DFT results

Calculations on the P-4m2 phase of Si3Ge with boron substituted for 6.25% of its germanium atoms (7.5×10²⁰ dopants per cm³) (ordered alloy phase, neutral dopant superlattice, r2SCAN cell parameters of the undoped host, -42m symmetry at the dopant) with DFT (r2SCAN) (remark: not checked against measurements) yield a mean nearest-neighbour distance of boron of 2.091 Å, a B off-center displacement of 0.00 Å and a mean radius R1 of the replaced atom's first coordination shell in the dopant-free host of 2.396 Å.

With DFT (r2SCAN), we obtain for SiGe (F-43m) with B on 6.25% of the Si sites (1.5×10²¹ cm⁻³) (ordered alloy, periodic array of neutral dopants, at the undoped r2SCAN lattice, site symmetry -43m) (remark: not checked against measurements) a mean nearest-neighbour distance of boron of 2.155 Å, a B off-center displacement of 0.00 Å and a mean radius R1 of the replaced atom's first coordination shell in the dopant-free host of 2.402 Å.

Calculations on SiGe (F-43m) with B on 3.7% of the Si sites (8.7×10²⁰ cm⁻³) (ordered alloy, periodic array of neutral dopants, at the undoped r2SCAN lattice, site symmetry -43m) with DFT (r2SCAN) (remark: not checked against measurements) yield a mean nearest-neighbour distance of boron of 2.163 Å, a B off-center displacement of 0.00 Å and a mean radius R1 of the replaced atom's first coordination shell in the dopant-free host of 2.402 Å.

With DFT (r2SCAN), we obtain for the P-4m2 phase of Si3Ge with boron substituted for 2.08% of its silicon atoms (7.5×10²⁰ dopants per cm³) (ordered alloy, periodic array of neutral dopants, site beside 4 Si, at the undoped r2SCAN lattice, site symmetry -42m) (remark: not checked against measurements; another form is close in energy, and other methods may prefer it) a mean nearest-neighbour distance of boron of 2.093 Å, a B off-center displacement of 0.00 Å, a mean radius R1 of the replaced atom's first coordination shell in the dopant-free host of 2.362 Å, a mean Δa/a0 (free cell) of -0.461 %, an eigenstrain along the c axis of -0.406 % and a strain ⊥ c expected on cell optimisation of -0.488 %.

Calculations on the P-4m2 phase of Si3Ge with boron substituted for 3.12% of its germanium atoms (3.8×10²⁰ dopants per cm³) (ordered alloy phase, neutral dopant superlattice, r2SCAN cell parameters of the undoped host, -42m symmetry at the dopant) with DFT (r2SCAN) (remark: not checked against measurements) yield a mean nearest-neighbour distance of boron of 2.094 Å, a B off-center displacement of 0.00 Å and a mean radius R1 of the replaced atom's first coordination shell in the dopant-free host of 2.396 Å.

Calculations on bulk GaAs (F-43m) in which B substitutes for 6.25% of the Ga (N_B = 1.4×10²¹ cm⁻³) (periodically repeated neutral impurity with -43m point symmetry, at the pure host's r2SCAN lattice constants) with DFT (r2SCAN) (remark: not checked against measurements) yield a mean nearest-neighbour distance of boron of 2.178 Å, a B off-center displacement of 0.00 Å and a mean radius R1 of the replaced atom's first coordination shell in the dopant-free host of 2.454 Å.